Q: What does r2SCAN+rVV10 on r2SCAN geometries give for the recoil ejection of AlF2 from the surface of rearranged form of amorphous Al2O3 with OH, then modified (added HF: 5.4 per nm²) (kick along the outward normal to the group AlF2 as a whole, which has 2 Al-O and 1 Al-F bonds to the surface and whose Al lies 1.29 Å below the highest atom, 1.11 nm² cell at 0 K) (remark: not checked against measurements; a learned potential made the glass)?
A: The frozen-geometry removal energy E_rem of neutral AlF2 is 9.81 eV.

Task: estimate the RPBE//r2SCAN+rVV10 result for the etch step (*Si)2(*SiH)Si• + CF4(g) → (*Si)2(*SiH)SiF + CF3(g) (the dangling bond taking F from CF4) on silicon (100) surface in the 2×1 reconstruction with one hydrogen atom at each end of every dimer (periodic slab with a lateral area of 1.18 nm²) (remark: r2SCAN+rVV10 missed its lab check on barriers; semilocal DFT tends to lower or remove radicals' barriers).
Answer: Ea (from the adsorbed state) 1.06 eV, barrier height relative to the separated reactants 1.18 eV, reverse activation energy relative to the adsorbed products 1.43 eV and overall Ea (max. rise from any state to a later one, incl. desorption) 1.18 eV

Task: estimate the PBEsol result for Mg diffusion along the (10-12)[1-210] symmetric tilt grain boundary in hcp Ru (remark: the same calculation in r2SCAN missed its lab check).
Answer: Arrhenius activation energy for diffusion along [1-210], including any point-defect formation term 3.90 eV and Arrhenius activation energy for diffusion along [10-1-1], including any point-defect formation term 4.49 eV

Task: estimate the rev-vdW-DF2 result for AlCp adsorbed on Al/Cu-terminated η2-CuAl(001) (axes b < c < a) (remark: this method missed its lab check).
Answer: formation energy (against AlCp(g)) -1.30 eV and ΔEf (vs. Al(s), CH4(g), H2(g)) 5.43 eV

Q: What does HSE06 give for the point defect Mn_i in germanium-I (at the measured lattice, charge +2, spin 5/2, about Td symmetry, nucleus: Ge with 4 Ge at 2.45 to 2.53 Å and 1 Mn at 2.88 Å, 2.88 Å from the atom with the most spin, mean of 6 alike) (remark: the isotropic part lacks core polarization)?
A: The ⁷³Ge A-tensor principal component with the smallest absolute value is -1.87 MHz, the ⁷³Ge principal hyperfine coupling constant of intermediate magnitude is -2.00 MHz and the principal ⁷³Ge HFCC of greatest magnitude is -3.24 MHz.

Task: estimate the r2SCAN+rVV10 on r2SCAN geometries result for an extra Y atom in organosilicate glass (SiCOH) with one methyl group to each Si (Fermi level at mid-gap) (remark: not checked against measurements; the glass is a bond-switching model; a higher charge may be more stable).
Answer: q of the most stable charge state 1 e

Q: What does r2SCAN give for vacancy-mediated platinum diffusion in dipalladium silicide (space group P-62m) (substitutional on the Pd site, paired with V_Pd) (remark: this method missed its lab check)?
A: The Q at fixed vacancy concentration is 0.97 eV.

Q: What does HSE06 on r2SCAN geometries give for an O atom (bonded to 1 In, 1 Ga and 1 Zn; to 2 In, 1 Ga and 1 Zn without the defect; 2.83 Å from the defect) at interstitial H (charge -1; as a hydroxyl; nearest metals Zn at 2.3 Å, In at 2.6 Å, Ga at 2.8 Å, In at 2.9 Å and Zn at 3.0 Å) in amorphous In-Ga-Zn oxide (In:Ga:Zn = 5:1:3) (remark: such values missed their lab check; a learned potential made the glass; it may ionize in a larger cell; metals trap two of the electrons, and in HSE06 such forms are almost never as stable as charge +1)?
A: The ¹⁷O QCC (C_Q) is 5.45 MHz.

Task: estimate the r2SCAN+rVV10 result for a C atom (bonded to 2 F and C, and to N of the surface) of intact adsorbed hexafluorobutadiene on clean AlN(10-10) surface (adsorbed at an areal density of 1.08/nm²) (remark: at best metastable, as a reacted form is lower).
Answer: minimum C–F bond length 1.36 angstrom, d_max(C–F) 1.41 angstrom, length of the C–C bond 1.57 angstrom, adsorbate–surface C–N bond length 1.42 angstrom and height along the surface normal, measured from the adsorbate-free slab's topmost heavy atom 1.5 angstrom

Task: estimate the r2SCAN+rVV10 result for the etch step *Sn + *OH + HBr(g) → *Sn-Br + H2O(g) (HBr turning OH into H2O) on hydroxylated rutile SnO2(110), with 4.7 terminal OH and 4.7 bridging OH per nm² (periodic slab with a lateral area of 1.29 nm²) (remark: sensitive to the slab's thickness; the saddle covers only a later part of the step).
Answer: Sn-Br distance at the transition state (a bond that the reaction forms) 3.20 Å, O-H distance at the transition state (a bond that the reaction forms) 0.99 Å, scissile Br–H bond length in the transition structure 2.05 angstrom and scissile O–Sn bond length in the transition structure 2.71 angstrom

Q: What does PBEsol on HSE06 geometries give for B on Si's site next to S on C's site in 4H-SiC (space group P63mc) (4H polytype, charge 0, spin 1/2, on the hexagonal site of C and the hexagonal site of Si, about Cs symmetry, nucleus: Si with 4 C at 1.88 to 1.89 Å, 3.1 Å from the atom with the most spin, mean of 2 alike) (remark: the cell is far too small for this state; sensitive to the k-mesh)?
A: The spin density integrated over the atom's Voronoi cell is 0.017 electrons.

Q: What does ωB97M-V/SMD//B3LYP-D4 give for Si–H bond breaking in the native-oxide-on-silicon model Si(OSiH3)(SiH3)2–H by the HF2⁻ anion and NH4⁺ cation in aqueous solution (3 additional explicit water molecules, 1 M preassociated etchant, associative pathway) (remark: this method missed its lab check)?
A: The gas-phase electronic contribution to the activation free energy at 25 °C is 23.9 kJ/mol, the contribution of implicit solvation to the free energy of activation at 25 °C is -15.8 kJ/mol, the ΔZPVE term in ΔG‡ (25 °C) is 0.8 kJ/mol, the thermal enthalpy contribution to the Gibbs free energy of activation at 25 °C is 0.4 kJ/mol and the entropic component of the activation free energy (−TΔS, 25 °C) is 54.5 kJ/mol.

Task: estimate the ωB97M-V/SMD//B3LYP-D4 with no outer waters and a literature proton hydration energy result for the acid ionization of [Fe(C2H3N3)2(H2O)4]³⁺ in water to H⁺ and the conjugate base [Fe(C2H3N3)2(OH)(H2O)3]²⁺ (ligand, in any protonation state: 1,2,4-triazole) (remark: this method missed its lab check; the method's mean absolute error on like measurements is 4.1 log units).
Answer: acid ionization constant (pK_a) at 25 °C -8.7 and ΔG° of reaction at 25 °C -49.7 kJ/mol

Q: What does PBEsol ΔSCF on HSE06 geometries give for an As atom (bonded to 1 H at 1.51 Å, 1 Al at 2.45 Å, 1 Ga at 2.53 Å and 1 In at 2.66 Å; bonded to the added H; 1.4 Å into the In0.5Ga0.5As from the interface) at a regular As-As bond with added 2 H (charge +2; 1.1 Å into the In0.5Ga0.5As from the interface) in a stack of Al2O3 on In0.5Ga0.5As(001) (As-term.) (remark: atoms' shifts narrowly missed their lab check; one small model of the interface; the alloy is an ordered stand-in; atoms move off their sites)?
A: The ΔEB(As 3d) with respect to the mean EB inside the In0.5Ga0.5As without the defect is 0.70 eV, the initial-state component of the As 3d binding-energy shift, referenced to the average peak position inside the pristine In0.5Ga0.5As is 0.34 eV and the core-hole screening term in the arsenic 3d photoemission shift from the mean line inside the In0.5Ga0.5As before the defect is introduced is 0.36 eV.

Q: What does a mean-field microkinetic model on optB88-vdW//rev-vdW-DF2 (worse than guessing on published processes) give for NiAl-on-NiAl(110) atomic layer deposition (thermal, Ni(CO)4 → AlH3(N(CH3)3), Al/Ni-terminated substrate) (doses: 10 Pa for 2 s then 100 Pa for 10 s, with 5 s purges) (remark: this model missed its lab check; growth from the precursor alone may be false; the model has no sink for the precursor's carbon, so any that stays limits growth; unlimited, CVD-like growth from an endless supply of gas, off the film's composition, with solid C favoured; the co-reactant alone keeps depositing its own metal)?
A: The net Ni deposition per ALD cycle at 200 °C is 8400 atoms/nm², the net Al deposition per ALD cycle at 300 °C is 1.2e+07 atoms/nm² and the net Ni deposition per ALD cycle at 300 °C is 170000 atoms/nm².

Task: estimate the DD-PBE0 on r2SCAN+rVV10 geometries result for a perovskite cell of 8 CaTiO3 units with co-substitution of 4 Ca by La and 4 Ti by Sc (one SQS realization, zero-stress geometry, s.g. P1) (remark: not checked against measurements).
Answer: calculated band-gap energy 4.21 eV